[DFT-HSE06] orthorhombic GaTiSe3 (space group Pnma, #62): magnitude of the largest Ti magnetic moment within atomic spheres = 0.80 μB
[DFT-r2SCAN] tetragonal LaPdAgSn2 (space group I-4m2, #119): g(EF) = 0.38 per eV per atom
[DFT-r2SCAN] tetragonal CaAg2Ga2 (space group I4/mmm, #139): imaginary dielectric function ε2 (interband only) at 0.5 eV = 58, imaginary dielectric function ε2 (interband only) at 0.75 eV = 22, imaginary dielectric function ε2 (interband only) at 1 eV = 20, imaginary dielectric function ε2 (interband only) at 1.25 eV = 20, imaginary dielectric function ε2 (interband only) at 1.5 eV = 13, imaginary dielectric function ε2 (interband only) at 2 eV = 11
[DFT-r2SCAN] Ca4MgAu5 (space group P4/mmm): DOS at EF with SOC = 0.50 per eV per atom
[r²SCAN+U] Na3MgMn2O6 (space group P1): ∂Eg/∂p = 0.4 meV/GPa, calculated volume deformation potential of the band gap aV = -0.05 eV, calculated logarithmic volume derivative of the minimum direct bandgap = -0.01 eV, d ln μ/d ln V of the magnetic moment μ = 0.27, bulk modulus (K) = 118 GPa
[DFT-r2SCAN] Cs5Cd2Tl11 (space group Amm2): Vzz at the Cd nucleus = -5.96 ×10²¹ V/m², (Vxx − Vyy)/Vzz at the Cd site = 0.21
[r²SCAN+rVV10] tetragonal Y5Sb4As (space group I4/mmm, #139), 121Sb Mössbauer resonance: mean IS (vs. InSb) = 1.45 mm/s
[DFT-r2SCAN] MnCoRhSb (space group F-43m): L* (CIELAB colour) = 76, redness (a*) = -8, b* (CIELAB color) = 5, C* (CIELAB color) = 9
[r²SCAN shifted to the HSE06 gap] cubic Cu6TaNbSe8 (space group F-43m, #216): direct absorption coefficient at 589 nm = 0.00 per μm, η_max of an ideal 0.5 μm thick solar cell (direct transitions only) = 6.7 %
[DFT-r2SCAN] KPu(SO4)2 (space group P-1): magnitude of the Pu spin magnetic moment with spin-orbit coupling = 4.36 μB, total spin magnetization with SOC = 4.85 μB per formula unit
[DFT-HSE06] tetragonal BaCe2CoS5 (space group I4/mcm, #140): calculated band gap = 2.3 eV
[r²SCAN with spin–orbit coupling] monoclinic KLuW: energy separation of the spin-split valence bands = 0.00 meV, k-linear spin-splitting coefficient of the valence band = 0.00 eV Å, CB spin splitting = 0.00 meV, linear spin-splitting coefficient of the conduction band = 0.00 eV Å
[DFT-r2SCAN] orthorhombic AcBiPa2O8 (space group Pmmm, #47): average Bi Bader charge = 2.04 e, average Ac Bader charge = 2.28 e, average Pa Bader charge = 2.97 e, average O Bader charge = -1.28 e
[DFT-r2SCAN] trigonal U2PH2S (space group P-3m1, #164): absorptive part ε2 of the interband dielectric function averaged from 800 to 2500 nm = 13
[r²SCAN+rVV10] Rb2PbSnBr6 (space group P21/c): mean energy of the filled tin 5s states measured from the valence band edge = -5.52 eV, 5p orbital population per Sn atom (occupied states) = 1.5, 4p orbital population per Br atom (occupied states) = 5.5, mean energy of the filled bromine 4p states measured from the valence band edge = -2.73 eV
[DFT-r2SCAN] cubic BaCuGe (space group P213, #198): σ_abs/V for a small spherical nanoparticle in water at λ = 400–700 nm = 16 μm²/μm³, σ_abs/V for a small spherical nanoparticle in water at λ = 700–1350 nm = 6.8 μm²/μm³